First-principles data

We ran optB88-vdW on TaMoW2 [Fm-3m] and found that its polycrystalline Poisson's ratio ν (Hill average) is 0.319, its longitudinal wave speed cL in a polycrystal is 5.051 km s⁻¹, its vt (polycrystal) is 2.607 km s⁻¹ and its Debye temperature ΘD from the average sound velocity is 341.5 K.